ZrS3 (Cmcm), As on S's site, site 8g at 0.2 0.91 0.25 by r²SCAN+rVV10 with HSE06 band edges => ZPL energy for hole capture by the -1 charge state 1.21 eV, lattice relaxation energy for hole capture by the -1 charge state 0.21 eV, mean phonon energy E$_{ph}$ for capture of a hole by the -1 charge state 30 meV, lower bound on the electron–phonon coupling strength (Huang–Rhys S) for hole capture at defect charge -1 7.0, classical activation barrier to radiationless hole capture at a centre of charge -1 1.17 eV, PL band maximum ħω_max for radiative capture of a VBM hole in charge state -1 1.00 eV
Bi$_{12}$SnO$_{20}$ (No. 197), H in an interstitial position (H$_{\mathrm{i}}$) by r²SCAN with HSE06 band edges => ε(+/-) − E$_{v}$ 2.91 eV, E$_{c}$ − ε(+/-) 0.61 eV